First-principles data

At the DFT-HSE06 level, vanadium (V, which isn't a vacancy) on Hf's site in HfSiO4 (I41/amd) (in its lowest form at each charge) (remark: not checked against measurements) shows an acceptor level (0/-) above Ev of 2.53 eV, a linear pressure coefficient of ε(0/-1) − E_VBM of 35 meV/GPa and a pressure coefficient of EC − ε(0/-1) of -11 meV/GPa.